* CsF<sub>4</sub>Re (space group I4/mcm): r2SCAN+rVV10 magnetic moment per atom 0.00 μ_B/atom